DFT results

a-InGaZnO4, Ga atom (bonded to 4 O; 3.69 Å from the defect) at an O vacancy (charge 0; the missing O was bonded to 3 In and 1 Ga; nearest metals In at 1.5 Å, In at 2.1 Å, Ga at 2.5 Å, In at 2.8 Å and Ga at 3.5 Å) by r2SCAN meta-GGA (remark: not checked against measurements; a learned potential made the glass; with the core hole its sign may differ) => initial-state ΔBE(Ga 1s) vs. the Ga mean in the defect-free film 0.04 eV, defect-induced initial-state shift in the Ga 1s binding energy of the same atom -0.04 eV